Formula	Space group	Method	Remark	Magnetization M [μB per atom]	experiment
MnTeO2F4	P-1	r2SCAN+U	-	0.00	-
HgZn2F6	C2/m	HSE06	-	0.00	-
NaNiGaF6	P-31c	r2SCAN+U	the magnetic order is undecided	0.22	-
UNi2	P6/mmm	r²SCAN	the magnetic order is undecided	0.00	UNi2 (hexagonal Laves, P63/mmc): saturation moment per atom 0.0433 μB
Mn2O(AsO4)	C2/c	r2SCAN+U	the magnetic order is undecided	0.00	-
Ti3BeBO	Cmcm	PBE	-	0.00	-
Na3Fe2O4	C2/c	r²SCAN	-	0.00	-
YbSb2O4Cl	P21/c	r²SCAN	-	0.00	-
MnBrF2	P4/mmm	r2SCAN+U	-	1.00	-
BiOsTcO6	P-31c	r²SCAN	-	0.00	-
CoGa4	I4/mmm	r²SCAN	-	0.00	-
Cu5Rh3O8	R-3m	r²SCAN	the magnetic order is undecided	0.12	-